First-principles data

DFT-HSE06 run on 4H-SiC (P6₃mc, No. 186), C-site Se (Se(C)), 4H polytype, charge +1, spin 1/2, on the hexagonal site of C, about Cs symmetry, nucleus: C with 4 Si at 1.85 to 1.89 Å, 4.4 Å from the atom with the most spin, mean of 3 alike finished: ¹³C isotropic hyperfine parameter a_iso = 21.4 MHz, anisotropic ¹³C HFC A_aniso (A∥ = A_iso + 2A_aniso) = 0.96 MHz, N↑ − N↓ in the atom's Voronoi cell = 0.011 electrons, atomic s spin population ρ_s (PAW sphere) = 0.003 electrons, N_p↑ − N_p↓ in the atom's PAW sphere = 0.005 electrons
r2SCAN on HSE06 geometries run on C (Fd3̄m, No. 227), substitutional Hg (Hg(C)), charge 0, spin 1, about C2v symmetry, nucleus: C with 3 C at 1.47 to 1.51 Å and 1 Hg at 1.91 Å, 3.14 Å from the atom with the most spin, mean of 2 alike (remark: in a test radical the isotropic part was over 25% off the all-electron value) finished: ¹³C isotropic hyperfine parameter a_iso = 8.61 MHz, anisotropic ¹³C HFC A_aniso (A∥ = A_iso + 2A_aniso) = 8.13 MHz